Cd₃LiCsO₄ (space group Cm, No. 8) / GGA-PBEsol / shortest interatomic distance d_min 1.955 Å
AlGa₃Ca₂ (space group Cm, No. 8) / r²SCAN / shortest interatomic distance d_min 2.628 Å